Simulation summary

r2SCAN gives a complex of an As substitutional on Ge and a Si substitutional on Ge in rutile germanium oxide (charge -1, C2v symmetry, local vibrational mode: the only one, in a phonon gap) (remark: may lie within the host's longitudinal optical band) a kinetic energy distribution (KED) fraction for one arsenic atom in the vicinity of the defect of 0.03.
r2SCAN gives a complex of a Ge substitutional on Y and a Si substitutional on Y in cubic yttrium(III) oxide (charge -2, C1 symmetry, local vibrational mode: the 2nd highest of 3, mainly a stretch of O-Si) a normalized kinetic energy distribution (KED) weight in the mode for a neighboring O atom 1.69 Å away from the defect's Si of 0.51, a KE(defect Si)/KE(mode) of 0.37, a normalized kinetic energy distribution (KED) weight in the mode for a neighboring O atom 1.70 Å away from the defect's Si of 0.05 and an angular deviation from ⟨110⟩ of the motion of the silicon atom in the defect of 17 deg.
r2SCAN gives a N substitutional on S in sphalerite (zinc(II) sulfide) (charge -1, Td symmetry, local vibrational mode: the 2nd highest of 2, mostly of atoms other than the defect's N, in a phonon gap) a largest single-atom fractional contribution to the mode kinetic energy among the 4 Zn neighbors 1.96 Å away from the N of the defect of 0.19, a squared amplitude of the normalized mass-weighted eigenvector on a Zn atom 1.96 Å from the defect N, 2nd largest of 4 such values of 0.19, a mode KE fraction on one Zn at 1.96 Å from defect N (3rd highest of 4 values) of 0.19 and a squared amplitude of the normalized mass-weighted eigenvector on a Zn atom 1.96 Å from the defect N, 4th largest of 4 such values of 0.19.
r2SCAN gives P on In's site next to a vacancy of In in zinc-blende InP (F-43m) (charge -1, Cs symmetry, local vibrational mode: the 4th highest of 10 found about its light atoms, mostly of atoms other than the defect's P, in a phonon gap) (remark: further local modes may be missing) a squared amplitude of the mode's normalized mass-weighted eigenvector on one P atom 2.28 Å from the defect's P of 0.24, a fraction of the mode's kinetic energy on one P atom 2.29 Å from the defect P (larger fraction of 2 such atoms) of 0.20, a mode localisation by kinetic energy fraction on the more weakly participating of 2 P neighbours 2.29 Å from the defect's P of 0.18 and a kinetic energy distribution (KED) fraction for one phosphorus atom in the vicinity of the defect of 0.07.
r2SCAN gives a complex of a Nb substitutional on Zr and a Si substitutional on Zr in monoclinic zirconium oxide (P2<sub>1</sub>/c, monoclinic) (charge 0, C1 symmetry, local vibrational mode: the 2nd highest of 2, mainly a stretch of O-Si) a normalized kinetic energy distribution (KED) weight in the mode for a neighboring O atom 1.65 Å away from the defect's Si of 0.64, a KE(defect Si)/KE(mode) of 0.26 and a normalized kinetic energy distribution (KED) weight in the mode for a neighboring O atom 1.72 Å away from the defect's Si of 0.04.
r2SCAN predicts that Si on Hf's site next to Sr on Hf's site in HfZrO4 (Pc) (polar orthorhombic phase, Hf and Zr in alternate (001) planes, charge -2, C1 symmetry, local vibrational mode: the highest of 3) has a fraction of the mode's kinetic energy on an O atom 1.66 Å from the defect's Si (larger fraction of 2 such atoms) of 0.43, a fractional contribution to the mode's kinetic energy from the smaller contributor of 2 oxygen atoms 1.66 Å from the defect's silicon of 0.26 and a KE(defect Si)/KE(mode) of 0.22.
r2SCAN predicts that a complex of antisite Si on the C sublattice and an interstitial N atom in 4H-carborundum (4H polytype, charge +1, C1 symmetry, local vibrational mode: the 2nd highest of 5, in a phonon gap) has a kinetic energy distribution (KED) fraction for one carbon atom 2.10 Å from the defect's silicon of 0.33, a KE(defect Si)/KE(mode) of 0.13, a kinetic energy distribution (KED) fraction for one carbon atom in the vicinity of the defect of 0.08, a squared amplitude of the mode's normalized mass-weighted eigenvector on one Si atom 2.10 Å from the defect's Si of 0.06 and a kinetic energy distribution (KED) fraction for one silicon atom 1.69 Å from the defect's nitrogen of 0.03.
r2SCAN gives a complex of a Fe substitutional on Ga and an interstitial Be atom in gallium(III) nitride (charge +2, Cs symmetry, local vibrational mode: the 4th highest of 5, in a phonon gap) a kinetic energy distribution (KED) fraction for one iron atom in the vicinity of the defect of 0.03.